DFT results

the aqueous cleavage of the Si-H bond of SiH2(NH2)-H (a cluster model of hydrogen-rich nitride or polysilazane) by HF (3 added explicit waters, c(etchant) = 1 mol/L, associative path instead of the lowest path located) was studied in LC-ωPBE-D3(BJ)/SMD//B3LYP-D4 (remark: this method missed its lab check), where its activation free energy at 25 °C (largest rise from the reactants or any earlier minimum) equals 108.3 kJ mol⁻¹.